With r2SCAN+rVV10, we obtain for SiH2Cl2 adsorbed on 4H-SiC(000-1), with one H on each top C atom (coverage 1.02 per nm², intact) a surface deformation energy of 0.00 eV, a deformation energy of the adsorbate of 0.00 eV, an interaction energy of the strained adsorbate and surface in the distortion/interaction analysis of -0.29 eV, an E_ads,nl (nonlocal dispersion part of the adsorption energy) of -0.23 eV, an adsorption-induced change in zero-point energy of 0.01 eV and a harmonic wavenumber of the highest-frequency adsorbate mode of 2276 1/cm.
With HSE06, we obtain for Pt_Sb in stibnite (diantimony trisulfide) (4c Wyckoff site, 5 S neighbors, mean distance 2.70 Å) (remark: this charge state isn't settled) a r_min(Pt–S), charge state q = -3 of 2.26 Å and a displacement of Pt from the lattice site in charge state -3 of 1.40 Å.
With CCSD(T)//ωB97X-D3(BJ), we obtain for the electron-induced cleavage of a free Co(CO)(NO)(N2) molecule into neutral Co(CO)(NO), the N2⁺ fragment ion and 2 outgoing electrons (remark: not checked against measurements; some of this molecule's thresholds have a large triples correction) a 0 K thermochemical threshold energy of 16.36 eV.
With PBEsol ΔSCF on r2SCAN geometries, we obtain for Al on Ga's site next to Ge on Ga's site in β-Ga2O3 (C2/m) (charge +1, on the Ga site with 6 O at 1.94 to 2.07 Å and the Ga site with 4 O at 1.84 to 1.87 Å, atom: O with 1 Ge at 1.77 Å, 1 Al at 1.96 Å and 1 Ga at 2.03 Å, 1.8 Å from the defect) (remark: such values missed their lab check) an oxygen 1s core-electron binding energy minus its value at the same site in the defect-free lattice of 1.01 eV and an O 1s core-level shift with respect to the site-averaged pristine bulk value of 0.79 eV.
Calculations on an extra Ta atom in hydrogenated amorphous silicon nitride (SiN:H) with 20% H (charge +1, Fermi level at mid-gap, mean over cells' lowest sites) with r²SCAN (remark: not checked against measurements; the glass is a bond-switching model; the glass settled further in some cells) yield a dissolution energy relative to bulk Ta of 1.72 eV and a solution energy relative to a free Ta atom of -6.20 eV.
Calculations on a Cl atom (bonded to 2 In of the surface) of reacted SiMe3Cl (split into C3H9Si (on O) and Cl (on In)) on hydroxylated bixbyite In2O3(111), with 3.4 bridging OH per nm² (coverage 0.56 per nm²) with r2SCAN on r2SCAN+rVV10 geometries (remark: other products may be lower) yield a ground-state Bader charge of Cl of -0.69 e, a q_Bader(Cl) with the core hole (hole charge included) of 0.01 e and an adsorbate Bader electron gain in the core-hole state (overstates charge transfer) of 0.27.
Calculations on an O atom (bonded to 2 In and 1 Ga; 2.99 Å from the defect) at an O vacancy holding one H (charge -1; as H on metal; the missing O was bonded to 4 In; nearest metals In at 2.1 Å, In at 2.2 Å, In at 2.3 Å, In at 2.4 Å and Ga at 2.7 Å) in indium gallium oxide (amorphous, 2 In per 1 Ga) with LAK on r2SCAN geometries (remark: such values missed their lab check; a learned potential made the glass; it may ionize in a larger cell; metals trap two of the electrons, and in HSE06 such forms are almost never as stable as charge +1) yield a NQCC C_Q for ¹⁷O of 4.33 MHz.
Calculations on Fe_Ga at a perfect a-type screw dislocation in the basal plane in gallium mononitride (GaN) (P6_3mc) (Burgers vector 1/3⟨11-20⟩, line along ⟨11-20⟩, core structure: shuffle set, in the middle of a six-membered ring, one defect per 12.7 Å of line) with r²SCAN (remark: not checked against measurements) yield a charge transition level ε(+1/0) at the dislocation core, relative to the bulk VBM of 0.35 eV and a charge transition level ε(0/-1) at the dislocation core, relative to the bulk VBM of 1.86 eV.
Calculations on Pt_Zr in baddeleyite (zirconium(IV) oxide) (q = -1, S = 1/2, approximately C1 symmetry) with DD-PBE0 on HSE06 geometries (remark: this charge is never the stable one) yield an integrated spin density summed over all O sites of 0.31 electrons, an integrated spin density summed over all Pt sites of 0.65 electrons and an integrated spin density summed over all Zr sites of 0.04 electrons.
Calculations on H at an interstitial site in amorphous In-Ga-Zn oxide (In:Ga:Zn = 2:3:1 at. ratio) (174-atom supercell, sample 8, EF at the CBM, referenced to ½H2) with HSE06 (remark: a learned potential made the glass; the activation energy is too high, to judge by measurements) yield a sum of the lowest formation energy and the long-range migration barrier, charge +1 of 0.39 eV.
With ωB97M(2) with measured sublimation enthalpies, we obtain for the reaction 1/3 [CuCl]3(g) + 1/2 CH3CH(CH3)OH(g) → Cu(s) + 1/2 CH3C(CH3)O(g) + HCl(g) (remark: the same calculation in ωB97M-V missed its lab check) a ΔH_rxn(298 K) of 0.42 eV.
With HSE06 ΔSCF on r2SCAN+rVV10 geometries, we obtain for a surface Hf atom (bonded to 3 O and 4 F, and to O of the adsorbate; 2.1 Å below the adsorbate-free surface's top heavy atom) beside intact adsorbed H2O2 on fluorinated m-HfO2(-111) slab with 18.3 F atoms per nm² of surface (coverage = 0.76/nm2) (remark: its lab check passed, but had no case like this; the surface is metastable, as it has a lower form; a bond of the surface opens; less sure for a transition metal in a compound) a Hf 4f7/2 binding energy shift relative to the substrate peak of 1.03 eV.
With r2SCAN+rVV10//rev-vdW-DF2, we obtain for AlCl2 adsorbed on θ-CuAl2(101) (Al/Cu-terminated) (remark: the same calculation in rev-vdW-DF2 missed its lab check) a formation energy, ΔE_form, using solid Al, HCl gas and H2 gas as references of -3.17 eV.
With harmonic transition-state theory on RPBE//rev-vdW-DF2, we obtain for the reaction Ir(EtCp)(cod)* → Ir(cyclo[CCH2CH2CHCHCH2CH2CH])(EtCp)* + H* on Ir(211) precovered with 1.1 (EtCp) per nm² (1.82 nm² cell, cod: 1,5-cyclooctadiene) (remark: the layer rearranges into a higher form than its reference, and a lower one may exist; an adsorbate's ring lies on the surface, and has nearly left its metal; the barrier may be far too high, as the path may not begin at the reactant's lowest pose; the search may have missed a lower arrangement of the layer; may be too fast, as any rise to the separated fragments isn't counted; the reactant is unbound in this method, so this means little) a log10(k1/s⁻¹), forward step, T = 200 °C of 2.0, a log10(k1/s⁻¹), forward step, T = 300 °C of 4.0 and a log10(k1/s⁻¹), forward step, T = 400 °C of 5.3.
With r²SCAN, we obtain for an unsupported (10-10) film with a thickness of 1.17 nm, made of Pt2Al3 (P-3m1) (10 atomic layers, symmetric Al termination) a density of states at the Fermi level of 0.154 states/(eV atom).
With optB88-vdW//rev-vdW-DF2, we obtain for H2* → 2 H* on Al-terminated Al3Ta(110) with 8.6 Cl atoms per nm² preadsorbed (1.4 nm² of surface per periodic cell) (remark: the same calculation in rev-vdW-DF2 missed its lab check on clean surfaces' barriers; the surface itself rearranges; the layer has a lower arrangement that the search missed; may include a further rebuilding of the surface; the saddle is mainly another motion than the bond's breaking) an activation energy (Ea) relative to the adsorbed reactant state of 0.83 eV.